First-principles data

| crystal | space group | case | theory | remark | result |
|---|---|---|---|---|---|
| Rh3Ta (0001) surface | P63/mmc | 8.8 Å film | r2SCAN | - | work function 4.93 eV |
| Ga2Cu5In | I4/mmm | - | PET-OMAD-S (machine-learned potential) | doubtful: it relaxed to a cell whose proportions differ from the given one's by over 8% | formation energy 0.00 eV per atom |
| Ti4Ru2Fe4Ir2Zn3Ga | Fmm2 | - | MACE-MPA-0 (machine-learned potential) | - | shear modulus (Hill average) 78.14 GPa; Young's modulus (Hill average) 204.6 GPa; highest zone-centre vibration of the computed cell 238.7 cm⁻¹; energy of mixing from Ti2RuFe2IrGa2 and Ti2RuFe2IrZn2 in the P-4m2 structure -0.650 meV/atom; Poisson's ratio (Hill average) 0.309; longitudinal speed of sound in a polycrystal 5.409 km/s |
| ZrRhAl5 | P4/mmm | - | LDA | - | density of states within about 0.4 eV of the Fermi level 0.332 states/eV per atom |
| W8LaC9 | R3m | far pair | HISS | - | density of states within about 0.4 eV of the Fermi level 0.261 states/eV per atom |
| MgCa4 (110) surface | I4/m | 13.6 Å film | HISS | - | density of states within about 0.2 eV of the Fermi level 1.003 states/eV per atom |
| In3AlSb4 | C2/m | (100) surface, 7.0 Å film | r2SCAN | - | surface energy 0.51 J/m² |
| Y2GeCl2 | - | two-dimensional (2D) nanosheet | HSEsol | - | electron affinity 3.98 eV |
| PbSn2NbTi2Zr3 | Amm2 | - | PBEsol | - | volume 20.7 Å³ per atom |
| Pt4SrBaGeSb3 | I212121 | - | SevenNet-l3i5 (machine-learned potential) | doubtful: the cell and its end members may not have kept one structure | energy of mixing from Ba2Pt4GeSb3 and Sr2Pt4GeSb3 in the P-4m2 structure -1.827 meV/atom |
| Pt2TiScCa | I-4m2 | Nb substitutional on Sc, 1 in 5 | PBEsol | - | density of states within about 0.4 eV of the Fermi level 0.723 states/eV per atom |
| SnAg2Pd3 | P2/m | In substitutional on Pd (next to 6 Ag, 4 Pd and 2 Sn), 1 in 12 | vdW-DF2 | doubtful: it includes the strain energy of another functional's geometry | substitution energy 0.74 eV |